Simulation summary

We ran ωB97M-V//PBE0-D3(BJ) in PySCF on the gas-phase reaction AlMe2(CF3) → AlMe(CF3) + Me (remark: not checked against measurements) and found that its ΔH_diss(298 K) of the bond is 359.4 kJ/mol.
When the gas-phase reaction SiH3(hmds) → SiH3 + hmds (hmds: bis(trimethylsilyl)amido) is calculated with r2SCAN-D4//PBE0-D3(BJ) (remark: not checked against measurements), the ΔH_diss(298 K) of the bond is 413.1 kJ/mol.
We ran ωB97M(2)//PBE0-D3(BJ) on the gas-phase reaction IrCp(C2H4)(CO) → IrCp(C2H4) + CO (remark: not checked against measurements) and found that its ΔH_diss(298 K) of the bond is 257.4 kJ/mol.
We ran ωB97M(2)//PBE0-D3(BJ) on the gas-phase reaction Ru(tfac)2 → Ru(tfac) + tfac (tfac: trifluoroacetylacetonato) (remark: not checked against measurements; a ground state's spin is unsure) and found that its ΔH_diss(298 K) of the bond is 450.5 kJ/mol.